Calculated properties

* HfZr5N5 (100) (C2/m, no. 12), film thickness 4.8 Å: DFT-PBEsol electron work function 3.06 eV
* Hf2TiTe6, neutral Ti-on-Te antisite (next to 3 Hf) in a sheet, 27-atom cell: hybrid DFT (HSE06) (remark: doubtful) electron work function 4.61 eV